Simulation summary

LDA gives a free-standing 2D crystal of CuSe$_{2}$Cl (P2$_{1}$/c, no. 14) (5 ML) an electron effective mass of 1.00 electron masses.

WC predicts that a neutral selenium vacancy (next to 6 Pb) in Pb$_{3}$Sn$_{2}$S$_{3}$Se$_{2}$ (Cm, no. 8) (30-atom host supercell) has a calculated widest gap near the Fermi level of 0.245 eV and a calculated gap between filled and empty levels of 0.245 eV.

GGA-PBEsol predicts that a neutral Ag vacancy (site 3 of 3) in Pt7Ag5 (C2/m) (36-atom cell, Ag-rich) has a formation energy of 1.05 eV.

HSE predicts that vanadium substituting for antimony (3-fold site) in orthorhombic diantimony trisulfide (1 of 16 replaced) (remark: doubtful: it includes the strain energy of another functional's geometry) has a substitution energy of -1.83 eV.

PET-OMAD-S (machine-learned potential) predicts that BaSr$_{2}$In$_{3}$Sn$_{3}$H$_{3}$ (R3, no. 146) has a bulk modulus of 36 GPa.

HSE gives lanthanum substituting for calcium in Sr$_{5}$Ca$_{2}$ (C2/m, no. 12) (1 of 8 replaced) a density of states within about 0.4 eV of the Fermi level of 1.055 states/eV per atom.

HSE gives a (0 1 0)-oriented surface of ZrTi$_{4}$Ir (C2/m, no. 12) (6.7 Å slab) (remark: doubtful: it includes the strain energy of another functional's geometry) a surface energy of 2.08 J/m².

GGA-PBEsol predicts that a neutral germanium vacancy in Ba$_{4}$Ga$_{3}$Ge (Pmm2, no. 25) (relative to the pure elements, supercell of 32 atoms) has a formation energy of 1.73 eV.

optB88-vdW gives neutral gallium on the yttrium site (next to 1 O) in Y$_{4}$AuGaO (P2$_{1}$/m, no. 11) (relative to the pure elements, supercell of 28 atoms) (remark: doubtful: it includes the strain energy of another functional's geometry) a formation energy of 1.19 eV.

HSE gives the neutral Se vacancy (V$_{\mathrm{Se}}$) in a sheet of La2 S1 Se1 Te4 (32-atom simulation cell) a density of states within about 0.4 eV of the Fermi level of 0.206 states/eV per atom.

GGA-PBEsol gives a neutral Ge vacancy in HfGe (Fm-3m) (32-atom cell, Ge-rich) a formation energy of 2.62 eV.

GGA-PBEsol predicts that Co$_{3}$PtNi$_{2}$Cu$_{2}$Al$_{8}$ (I4mm, no. 107) has a magnetic moment of 0.09 μB per atom.

EAM (force field) gives Co3Ni2Cu5 (P3m1) a shear modulus (Hill average) of 59.23 GPa, a Young's modulus (Hill average) of 156.3 GPa, an elastic constant C11 of 244.1 GPa, an elastic constant C12 of 123.6 GPa, an elastic constant C13 of 75.46 GPa and an elastic constant C33 of 264.8 GPa.

HSE gives Na$_{2}$PdH$_{4}$ (I4/mmm, no. 139) a calculated widest gap near the Fermi level of 3.464 eV and a calculated gap between filled and empty levels of 3.464 eV.

HSE predicts that Ca$_{2}$MgPAs (Cmc2$_{1}$, no. 36) has a calculated band gap of 2.06 eV.

GGA-PBEsol predicts that a neutral O interstitial in MgCdSTe (P3m1) (36-atom cell, from the pure elements) has a formation energy of -0.96 eV.

PET-OMAD-S (machine-learned potential) predicts that YPt$_{2}$GaSi (P4/nmm, no. 129) has a shear modulus (Hill average) of 28.24 GPa, a Young's modulus (Hill average) of 79.36 GPa, an elastic constant C11 of 167.0 GPa, an elastic constant C12 of 105.1 GPa, an elastic constant C13 of 137.4 GPa and an elastic constant C33 of 185.6 GPa.

PET-OMat-S (machine-learned potential) predicts that Fe$_{2}$Pd$_{3}$Au (P4/mmm, no. 123) (remark: without LO-TO splitting) has a highest zone-center phonon of 235 cm⁻¹.

SevenNet-0 (machine-learned potential) gives CaVGe$_{3}$ (P6$_{3}$/mmc, no. 194) a formation energy of -0.38 eV per atom.

HSE predicts that a (0 0 1)-oriented surface of BeTlBr$_{3}$ (C2/m, no. 12) (21.7 Å slab) has a calculated smallest direct gap of 4.824 eV.

r²SCAN+SOC gives Ba2ScP2 (C2/c) a density of states within about 0.4 eV of the Fermi level of 0.593 states/eV per atom.

Stillinger-Weber (force field) predicts that Cd$_{2}$Zn$_{8}$Se$_{3}$S$_{5}$Te$_{2}$ (C2, no. 5) has a transverse speed of sound in a polycrystal of 2.518 km/s and an elastic Debye temperature of 293.4 K.

r²SCAN+rVV10 predicts that Ge$_{4}$SSe$_{3}$ (P2$_{1}$/m, no. 11) has a volume of 23.1 Å³ per atom.

GGA-PBEsol gives zinc substituting for copper in Rb$_{2}$Cu$_{2}$TiS$_{4}$ (P4$_{2}$/mcm, no. 132) (1 of 8 replaced) a substitution energy of 0.83 eV.